monoclinic zirconium dioxide (space group P2₁/c), tungsten atom occupying a zirconium lattice site, net magnetization 1 μB (q = +1), 2 μB (q = 0) | HISS (remark: the host also self-traps holes; from an extrapolated curve; such barriers missed their lab check, and real ones can be far lower) | classical activation energy for hole capture at charge 0, from the CC diagram 2.49 eV
cubic aluminum (space group Fm-3m), interstitial nitrogen atom, lowest-energy site, N coordinated by 4 Al, N from NH₃ with H₂ released | r2SCAN+rVV10 on rescaled r2SCAN geometries (remark: the same calculation in r2SCAN missed its lab check on heats of solution) | solution energy E_sol excluding zero-point energy 0.08 eV | zero-point-corrected dissolution energy (zero-point term from r²SCAN) -0.33 eV
o-ZrO₂:Ge (Pca2₁, 6.25% of cations) with the dopants filling successive neighbouring cation planes stacked along [010], mechanically free Zr₃₀Ge₂O₆₄ cell, single-domain switching by way of Pbcm, oxygen traversing the cation layers | r2SCAN (remark: not checked against measurements) | switching barrier E_b 197.1 meV per formula unit | reaction energy of polarization switching, E_final − E_initial, without dopant rearrangement 18.7 meV per formula unit | P_sp (half the switching charge along c) 77.5 μC cm⁻²
amorphous Si3N4 with 4.3 NH2 and 4.3 NH per nm², trimethoxy(phenyl)silane adsorbed, 1.16 nm² cell, gas at 10 Pa | transition-state theory on HSE06-D3(BJ)//r2SCAN+rVV10 (remark: not checked against measurements; one patch of a glass that a learned potential made; the reference surface relaxed to a lower form; the slab has a lower form) | common logarithm of the fraction of sites occupied by the intact molecule at equilibrium at 250 °C, disregarding reactions -4.7
a-SiO₂ slab with 4.1 surface OH per nm², reaction O-H* + Ru(acac)3 → O-Ru(acac)2* + Hacac (Ru(acac)3 = tris(acetylacetonato)ruthenium) at a full inhibitor layer of (dimethylamino)trimethylsilane (bound by SiMe3(NMe2) + H* → SiC3H9* + C2H7N; 2.8 per nm²), less one molecule per cell,, A = 1.45 nm², P = 10 Pa | transition-state theory on rev-vdW-DF2//r2SCAN+rVV10 (remark: not checked against measurements; from a constrained structure, not a true saddle; one patch of a glass that a learned potential made; the slab has a lower form; the top may be a constrained point on the way into the layer; with estimated vibrations) | lg(k_rev/s⁻¹), T = 250 °C 4.3 | base-10 logarithm of the reactive sticking coefficient, 250 °C -22.1
isolated Ti adatom on an unsupported 1T-HfS₂ monolayer | dielectric-dependent range-separated hybrid r2SCAN (remark: a further charge may be stable) | stable charge state at midgap Fermi level 1 e | highest accessible stable charge state q 2 e | most negative thermodynamically stable charge -2 e
monoclinic hafnia, aluminum atom occupying a hafnium lattice site, 1E20 defects/cc, defect charge +1, free-carrier scattering off | r2SCAN + T-matrix and Boltzmann transport (remark: this method missed its lab check on dopants that give free carriers; the host's anharmonic force constants fit less well than usual) | average inverse relaxation time for phonon-defect scattering at 1.5 THz (mass term only) 0.73 ns⁻¹ | average inverse relaxation time for phonon-defect scattering at 2 THz (mass term only) 2.2 ns⁻¹ | average inverse relaxation time for phonon-defect scattering at 3 THz (mass term only) 13 ns⁻¹ | average inverse relaxation time for phonon-defect scattering at 4 THz (mass term only) 37 ns⁻¹ | average inverse relaxation time for phonon-defect scattering at 6 THz (mass term only) 51 ns⁻¹ | average inverse relaxation time for phonon-defect scattering at 8 THz (mass term only) 19 ns⁻¹
cubic carbon (space group Fd-3m), substitutional fluorine, net charge: +2, unpaired electrons: 1 | r2SCAN | d(F–C) to the closest C atom 1.50 Å | F–C stretching force constant for the nearest C atom 0.0 eV/Å² | F–C distance to the 2nd nearest C atom 1.91 Å | F–C stretching force constant for the 2nd nearest C atom -0.8 eV/Å² | F–C distance (3rd to 4th nearest C atoms) 1.95 Å | radial force constant per pair for the 3rd to 4th shortest F–C distances 1.0 eV/Å²
elementary step SiBr₃I* + * → SiBr₃* + I* on Mo₃Si(110) with Si termination | rev-vdW-DF2 (remark: this method missed its lab check; DFT didn't follow the whole path) | intrinsic activation energy of the surface step, from the adsorbed reactant 0.02 eV | transition-state energy relative to the gas-phase reactant -0.88 eV
bare copper(111), reaction Hf(NMe2)4 → C8H23HfN4* + H* (by C-H scission; Hf(NMe2)4 = tetrakis(dimethylamido)hafnium) at a full inhibitor layer of hexafluoroacetylacetone (enol) (bound by Hhfac → C5HO2F6* + ½ H2; 2.7 per nm²), less one molecule per cell,, A = 1.48 nm², P = 10 Pa | transition-state theory on optB88-vdW//r2SCAN+rVV10 (remark: not checked against measurements; an unconfirmed saddle; the inhibitors move aside, over an unknown barrier; with estimated vibrations) | E_a(from adsorbed state, 250 °C) in the Arrhenius rate law 0.46 eV | lg(k/s⁻¹) for the reaction starting from the adsorbed state, 250 °C 5.5 | base-10 logarithm of the reactive sticking coefficient, 250 °C -2.1
amorphous HfO2 on amorphous InGaZn4O7, added N atom (bonded to 1 N at 1.51 Å, 2 Zn at 1.97 to 1.98 Å and 1 Hf at 2.16 Å; 1.1 Å into the amorphous InGaZn4O7 from the interface) at an O vacancy with 2 N in place of 2 O beside it (charge +2; 0.8 Å into the amorphous InGaZn4O7 from the interface) in a stack | HSE06 ΔSCF (remark: atoms' shifts narrowly missed their lab check; one small model of the interface; includes a wider rearrangement of the stack; atoms move off their sites) | N 1s BE vs. amorphous InGaZn₄O₇ VBM (calibrated to one measured line) 395.26 eV
AlMe3 adsorbed on Ge(100)-(2×1), with one SH and one H on each dimer, and every SH on the same side of the row, intact molecule, surface coverage 0.78 nm^-2 | rev-vdW-DF2//r2SCAN+rVV10 (remark: not checked against measurements; counts from the monomer, though the vapour can be largely dimers; at best metastable, as a reacted form is lower in r2SCAN+rVV10) | adsorption energy, defined as E(adsorbate/surface) − E(surface) − E(free adsorbate) -0.69 eV
gas-phase reaction BiEt2 → BiEt + Et | a collision-limit estimate on ωB97M-V//PBE0-D3(BJ) (remark: not checked against measurements) | log10 k_∞ (s⁻¹), upper bound, 200 °C 2.4 | log10 k_∞ (s⁻¹), upper bound, 300 °C 5.4 | log10 k_∞ (s⁻¹), upper bound, 400 °C 7.5
cleavage of the Ge–Ge bond in the Ge cluster model Ge(GeH₃)F₂-GeH₃ by aqueous HF₂⁻, associative pathway, 3 additional explicit waters, etchant concentration 1 mol/L | PBE0-D3(BJ)/SMD//B3LYP-D4 (remark: this method missed its lab check; no saddle was found, so a constrained structure stands in for it) | Gibbs free energy difference ΔG at 25 °C of transition state 1 (Ge-F formation accompanied by H transfer) with respect to the sum of the isolated reactants 40.1 kJ/mol
bare W(110), reaction HfCl4 → HfCl3* + Cl* at a full inhibitor layer of trimethylamine (bound by NMe3 → C3H8N* + ½ H2; 3.4 per nm²), less one molecule per cell,, 1.48 nm² cell, gas at 10 Pa | transition-state theory on r2SCAN+rVV10 (remark: not checked against measurements; the inhibitors move aside, over an unknown barrier; with estimated vibrations) | lg(k_rev/s⁻¹), T = 250 °C 11.9 | log10(forward TOF / s⁻¹) at 250 °C, without the back reaction 4.1
antipolar orthorhombic ZrO₂ (Pbca) with 3.12 cat.% Al, 3.12 cat.% Sc and charge-compensating oxygen vacancies (1.56% of O sites), relaxed lattice parameters and positions (zero stress), one Zr₃₀AlScO₆₃ SQS, no configurational averaging | r2SCAN+rVV10 | effective coordination number of oxygen 3.4 | mean bond distance of O to its bonded neighbours 2.134 Å
one Pt dopant at a first-layer Rh lattice site of the Rh(111) slab | rev-vdW-DF2 | Δz of Pt from the topmost clean-surface atoms (positive outward) 0.07 Å | off-center displacement of Pt 0.07 Å | Pt–Rh NN distance 2.71 Å | partial charge on Pt from Bader analysis -0.32 e | largest atomic displacement in the host lattice 0.02 Å
gaseous SiF2 | PBE0-D3(BJ) | Si-F bond distance, center to ligand 1.602 Å | IAO atomic charge at the Si centre 1.09 e | atoms-in-molecules (AIM) charge of the central Si atom 1.74 e
monoclinic HZO (space group Pc), interstitial nitrogen atom, atomically ordered alloy, global-minimum geometry for each charge state q | r2SCAN (remark: not checked against measurements) | minimum principal component of the elastic dipole tensor, charge state -1, Fermi level at the valence band maximum (positive for expansion) 3.4 eV | P_2 (principal elastic dipole components ordered P_1 ≤ P_2 ≤ P_3, positive = expansive), q = -1, E_F = E_VBM 5.2 eV | most positive principal value of the elastic dipole tensor for charge state -1, Fermi level pinned at the VBM (positive for an expansive defect) 12.0 eV
isolated system of one neutral aluminum atom and one neutral silver atom, lowest of the calculated electronic states | scalar-relativistic r2SCAN | ΔE from the lowest to the next-lowest electronic configuration found at R = 0.35 Å 0.52 eV | ΔE from the lowest to the next-lowest electronic configuration found at R = 0.4 Å 0.06 eV | ΔE from the lowest to the next-lowest electronic configuration found at R = 0.45 Å 0.68 eV | ΔE from the lowest to the next-lowest electronic configuration found at R = 0.5 Å 0.34 eV | ΔE from the lowest to the next-lowest electronic configuration found at R = 0.7 Å 0.07 eV | ΔE from the lowest to the next-lowest electronic configuration found at R = 0.8 Å 0.39 eV
gas-phase dissociative ionization e⁻ + SiH3Et → SiH3 + C2H5⁺ + 2 e⁻ | B2GP-PLYP-D3(BJ)//ωB97X-D3(BJ) (remark: not checked against measurements) | 0 K thermochemical threshold energy 11.60 eV
Si(100)-(2×1) with one H on each dimer atom and adsorbed HfF₄, intact molecule, surface coverage 0.85 nm^-2 | r2SCAN+rVV10 | adsorbate charge state from Bader charge analysis (net charge, electron gain negative) -0.10 e | adsorption-induced change in vacuum level, ΔE_vac 0.47 eV
amorphous In-Ga-Zn-O (In:Ga:Zn = 3:1:1), In atom (with a share of the trapped electrons; neighbours O at 2.17, 2.19, 2.22 and 2.28 Å; nearest metal In at 2.80 Å; 1.95 Å from the defect) at an O vacancy (charge 0; the missing O was bonded to 3 In; nearest metals In at 1.7 Å, In at 2.0 Å, In at 2.6 Å, Zn at 3.3 Å and In at 3.6 Å) | LAK on r2SCAN geometries (remark: such values missed their lab check, which had only other elements; a learned potential made the glass; the sign means little, as η is near 1) | C_Q(¹¹⁵In) -135 MHz | electric-field-gradient (EFG) asymmetry η 0.83
hydrogenated amorphous silicon carbonitride (SiCN:H) with 21% H (modelled as Si46N32C26H28), reaction Si-H + NH3 → Si-NH2 + H2 of one molecule with one Si-H bond, at one 1.47 Å bond picked as typical, with the attacked Si bonded to 1 H, 2 N and 1 C, and the leaving H to 1 Si, at the transition state | r2SCAN+rVV10 (remark: the glass is a bond-switching model; other bonds change too; the highest of 2 saddles) | magnitude of the imaginary frequency with all other glass atoms fixed 92 1/cm | distance between the attacked Si and the leaving H 1.51 Å | distance from the molecule-derived N to the attacked Si site 1.89 Å | interatomic distance between the reacting molecule's N and the migrating H 1.89 Å | d(H_leaving–H_transferred) 1.54 Å
the aqueous cleavage of the Ge-O bond of Ge(OH)3-OGeH3 (a cluster model of GeO2) by F⁻, 3 further explicit waters, etchant at 1 mol/L, associative path | PBE0-D3(BJ)/SMD//B3LYP-D4 (remark: this method missed its lab check) | Δ‡G at 25 °C (greatest increase from the reactants or any preceding local minimum) 71.5 kJ/mol | log10 of the Eyring rate constant per bond (s⁻¹) at 25 °C and 1 M etchant 0.3
the aqueous cleavage of the Si-C bond of Si(OSiH3)3-CH3 (a cluster model of a low-k organosilicate) by acid hydrolysis with H3O⁺, 3 further explicit waters, etchant at 1 mol/L, direct path with no adduct | LC-ωPBE-D3(BJ)/SMD//B3LYP-D4 (remark: this method missed its lab check; the change with temperature is unreliable; probably too high, as the hydronium must stay beside the bond) | log10 of the Eyring rate constant per bond (s⁻¹) at 80 °C and 1 M etchant -18.5 | log10 of the Eyring rate constant per bond (s⁻¹) at 160 °C and 1 M etchant -14.4
a-Al₂O₃ slab with 7.2 surface OH per nm², reaction O-H* + Mo(PhEt)2 → O-Mo(PhEt)(PhEt·H)* (Mo(PhEt)2 = bis(ethylbenzene)molybdenum), simulation cell cross-section 2.22 nm² | optB88-vdW//r2SCAN+rVV10 (remark: not checked against measurements; one patch of a glass that a learned potential made; other bonds change too; the slab has a lower form) | reaction energy to the adsorbed products relative to the separated reactants (annealed surface) -1.31 eV
amorphous CaMgSi2O6, reaction Ca-O + H2O → Ca-OH + H-O of one molecule with one Ca-O bond, at one 2.24 Å bond picked for a low transition state, with the attacked Ca bonded to 5 O, and the leaving O to 1 Si, 1 Mg and 1 Ca at angles of 99° and 107° to the bond | r2SCAN+rVV10 (remark: not checked against measurements; a learned potential made the glass; other bonds change too; the search is unsure in glasses with a metal) | reactant complex energy with respect to the isolated molecule and the empty glass -0.84 eV
bare Co(0001), reaction [C2H3O2]* + MoO2Cl2 → Cl* + [C2H3O2]MoO2Cl* at a full inhibitor layer of acetic acid (bound by AcOH → C2H3O2* + ½ H2; 6.8 per nm²), less one molecule per cell,, 1.47 nm² cell | r2SCAN+rVV10 (remark: not checked against measurements) | ΔE_r for forming the adsorbed products from the non-interacting reactants -1.34 eV
isolated system of one neutral silicon atom and one neutral scandium atom, lowest state found, head-on (180° c.m. scattering), c.m. energies | scalar-relativistic LDA (remark: not checked against measurements) | r_min(E = 1 eV) 1.682 Å | r_min(E = 3 eV) 1.592 Å | r_min(E = 10 eV) 1.400 Å | r_min(E = 30 eV) 1.182 Å | r_min(E = 100 eV) 0.930 Å | r_min(E = 300 eV) 0.664 Å
HfO₂ with the monoclinic P21/c structure, Al acceptors on 6.25% of the cation sublattice, O-site vacancies (1.56%) providing charge compensation, epitaxial constraint: polar phase (001), biaxial strain -1%, orientation of lowest energy for this phase, 1 SQS, Hf₃₀Al₂O₆₃ | r2SCAN (remark: not checked against measurements) | relative energy (polar Pca2_1 film = 0) -45.0 meV per formula unit
the gas-phase ion-pair formation e⁻ + Co(SiH3)(CO) → Co(SiH3)⁻ + CO⁺ + e⁻ | PBE0-D3(BJ)//ωB97X-D3(BJ) (remark: not checked against measurements; the double hybrid and the other functionals disagree; a ground state's spin is unsure) | 0 K thermochemical threshold energy 14.53 eV